Simulation summary

CuMgS2(01-18) surface [R3m, rhombohedral] | r²SCAN | surface energy 0.5 J/m²
LiCaCuSiS4(001) surface [I-4, tetragonal] | r²SCAN | surface energy 0.4 J/m²